Calculated properties

Crystal; Space group; System; Method; r2SCAN rms vibrational amplitude of Rh per Cartesian direction at 298 K [angstrom]
tetragonal P₂RbRh₂; No. 139; element: Rh; r2SCAN, harmonic; 0.078